Simulation summary

Q: What does optB86b-vdW give for Sc2NiAl in Pmm2?
A: The density of states N(E) averaged over approximately E_F ± 0.2 eV is 0.548 states/eV per atom and the ⟨v_F⟩ is 3.417 10⁵ m/s.

Q: What does DFT-PBEsol give for HfVCSi in Pmn21?
A: The density of states N(E) averaged over approximately E_F ± 0.2 eV is 0.613 states/eV per atom, the modulus of rigidity (Hill average) is 75.83 GPa, the Young's modulus (Voigt–Reuss–Hill average) is 193.8 GPa, the Hill-averaged Poisson ratio is 0.278, the v_L (polycrystal) is 5.405 km s⁻¹ and the polycrystalline shear wave velocity is 2.997 km s⁻¹.

Q: What does DFT-PBEsol give for SrPtGa₂Si in I4mm?
A: The density of states N(E) averaged over approximately E_F ± 0.2 eV is 0.404 states/eV per atom, the modulus of rigidity (Hill average) is 33.72 GPa, the Young's modulus (Voigt–Reuss–Hill average) is 89.50 GPa, the stiffness matrix element C11 is 110.1 GPa, the stiffness matrix element C12 is 64.11 GPa and the stiffness matrix element C13 is 73.48 GPa.

Q: What does AM05 give for Nb2InB2 in Cmmm?
A: The density of states N(E) averaged over approximately E_F ± 0.2 eV is 0.687 states/eV per atom.

Q: What does DFT (LDA) give for TiTaW₂Mo₄ in P4/mmm?
A: The density of states N(E) averaged over approximately E_F ± 0.2 eV is 0.570 states/eV per atom.

Task: estimate the TM result for CaZn2GaSi in I4mm (on the lattice of SrZn2GaSi).
Answer: density of states N(E) averaged over approximately E_F ± 0.2 eV 0.225 states/eV per atom

Task: estimate the AM05 result for IrAuCu2 in R3m (on the lattice of NiAuCu2).
Answer: density of states N(E) averaged over approximately E_F ± 0.2 eV 0.606 states/eV per atom and ⟨v_F⟩ 4.319 10⁵ m/s

Task: estimate the DFT-PBEsol result for Sr₂MgAg in R3m.
Answer: density of states N(E) averaged over approximately E_F ± 0.2 eV 0.760 states/eV per atom, ⟨v_F⟩ 4.687 10⁵ m/s, modulus of rigidity (Hill average) 7.69 GPa, Young's modulus (Voigt–Reuss–Hill average) 20.28 GPa, stiffness matrix element C11 35.92 GPa and stiffness matrix element C12 20.38 GPa

Task: estimate the r2SCAN+SOC result for Nb₂IrPt₅ in I4/mmm (under uniaxial strain of -1% in the [100] direction).
Answer: density of states N(E) averaged over approximately E_F ± 0.2 eV 0.893 states/eV per atom, E_strain 1.589 meV per atom and tension-positive uniaxial stress -3.357 GPa

Q: What does DFT-HSE06 give for NiCuAl in Cmcm (+1.2% isotropic strain within the (010) plane)?
A: The density of states N(E) averaged over approximately E_F ± 0.2 eV is 0.216 states/eV per atom, the E_strain is 2.926 meV per atom and the mean in-plane stress σ_∥ (positive = tensile) is 3.294 GPa.

Q: What does DFT-HSE06 give for ScTiPtGa in P4mm?
A: The density of states N(E) averaged over approximately E_F ± 0.2 eV is 0.455 states/eV per atom, the ⟨v_F⟩ is 3.082 10⁵ m/s, the modulus of rigidity (Hill average) is 58.43 GPa, the Young's modulus (Voigt–Reuss–Hill average) is 152.1 GPa, the stiffness matrix element C11 is 170.7 GPa and the stiffness matrix element C12 is 89.13 GPa.

Q: What does DFT (LDA) give for Ge₂Sn in P4/nmm?
A: The density of states N(E) averaged over approximately E_F ± 0.2 eV is 0.491 states/eV per atom.

Task: estimate the DFT-r2SCAN result for NbRuGe in P-6m2.
Answer: density of states N(E) averaged over approximately E_F ± 0.2 eV 0.468 states/eV per atom and ⟨v_F⟩ 6.005 10⁵ m/s

Task: estimate the WC result for BaLaZr₂O₅ in P4/mmm.
Answer: density of states N(E) averaged over approximately E_F ± 0.2 eV 0.252 states/eV per atom

Task: estimate the DFT-PBEsol result for V₃O₄ in I4/mmm (constrained to the Ti₃O₄ lattice) (remark: doubtful).
Answer: density of states N(E) averaged over approximately E_F ± 0.2 eV 0.881 states/eV per atom, spin polarisation of the electronic states near the Fermi level 27.91 % and highest spin moment of any atom 1.328 μ_B

Q: What does DFT-HSE06 give for SrRh₂GeP in I4mm?
A: The density of states N(E) averaged over approximately E_F ± 0.2 eV is 0.295 states/eV per atom.

Q: What does AM05 give for SrMgAgSn₂ in I4̄m2?
A: The density of states N(E) averaged over approximately E_F ± 0.2 eV is 0.219 states/eV per atom, the modulus of rigidity (Hill average) is 26.88 GPa, the Young's modulus (Voigt–Reuss–Hill average) is 68.62 GPa, the stiffness matrix element C11 is 83.78 GPa, the stiffness matrix element C12 is 30.21 GPa and the stiffness matrix element C13 is 34.26 GPa.

Q: What does DFT-HSE06 give for Ra2LaMoO6 in Fm-3m (-1.5% biaxial strain in the (001) plane, other dimensions held)?
A: The density of states N(E) averaged over approximately E_F ± 0.2 eV is 0.312 states/eV per atom, the E_strain is 7.921 meV per atom and the mean in-plane stress σ_∥ (positive = tensile) is -5.461 GPa.

Q: What does optPBE-vdW give for ScZrRuCo in P4mm ((100) plane strained biaxially by +2.4%, remaining dimensions unchanged)?
A: The density of states N(E) averaged over approximately E_F ± 0.2 eV is 0.461 states/eV per atom, the ⟨v_F⟩ is 3.207 10⁵ m/s, the E_strain is 19.35 meV per atom and the mean in-plane stress σ_∥ (positive = tensile) is 7.594 GPa.

Task: estimate the DFT-r2SCAN result for TaZn2 in I4/mmm.
Answer: density of states N(E) averaged over approximately E_F ± 0.2 eV 0.281 states/eV per atom, ⟨v_F⟩ 7.380 10⁵ m/s, Drude plasma energy ħω_p averaged over directions 5.478 eV, unscreened plasma energy in the basal plane 6.249 eV, bare c-axis plasma frequency ω_p,c 3.453 eV and bulk resistivity × MFP, directional mean 13.36 10⁻¹⁶ Ω m²

Task: estimate the WC result for TiTa2W3 in Cmm2.
Answer: density of states N(E) averaged over approximately E_F ± 0.2 eV 0.992 states/eV per atom

Task: estimate the AM05 result for L12 Ni3Sn in Pm-3m.
Answer: density of states N(E) averaged over approximately E_F ± 0.2 eV 0.699 states/eV per atom, ⟨v_F⟩ 1.530 10⁵ m/s, Drude plasma energy ħω_p averaged over directions 1.765 eV and bulk resistivity × MFP, directional mean 26.44 10⁻¹⁶ Ω m²

Q: What does optB88-vdW give for ZrTi₃C₂S₂ in P3m1?
A: The density of states N(E) averaged over approximately E_F ± 0.2 eV is 0.272 states/eV per atom.

Task: estimate the OFR2 result for LaRuZn in P6̄m2.
Answer: density of states N(E) averaged over approximately E_F ± 0.2 eV 0.601 states/eV per atom